compound; symmetry; case; method; remark; result
SrSiS3; Pm-3m; -; PBEsol; -; density of electronic states g(E) within roughly 0.4 eV on either side of the Fermi level 0.386 states/eV per atom
HfCoAl; P-62m; -; SCAN+rVV10; -; calculated energy gap 0.00 eV
CaTlSCl; R3m; -; optB88-vdW; -; average electron effective mass 1.29 mₑ
Nb6Zr2VCr3; Cmmm; -; PBEsol; -; bulk modulus 166 GPa
RbSmC2O6; C2/c; -; PBEsol; -; cell volume per atom 14.1 Å3/atom
SrCa5S6; C2/m; sulfur-site phosphorus (site 2 of 2), 1 in every 24 substituted; r2SCAN; -; net spin magnetization integrated over the cell 1 Bohr magnetons
In2GaSe2S; P3m1; selenium-site bromine (site 2 of 4), 1 in every 16 substituted; r2SCAN+rVV10; -; substitutional energy 0.70 eV
Zr2N2O(101) surface; I4/mmm; 11.3 Å thick layer; PBEsol; -; E_vac − E_CBM 3.00 eV
Ni5Cu4; I4/mmm; -; r2SCAN; doubtful: it includes the strain energy of another functional's geometry; formation energy from the elements 0.06 eV atom⁻¹
TiWNi2Si2; P21/m; (010) surface, 7.2 Å film; PBEsol; -; WF 4.69 eV
RuCo4Al5; -; (101) film, about 11 Å thick ({510} on the underlying cubic axes); BEEF-vdW; -; WF 4.32 eV
Ba2Mg6Si2Ge; Amm2; -; r2SCAN; -; cell volume per atom 26.0 Å3/atom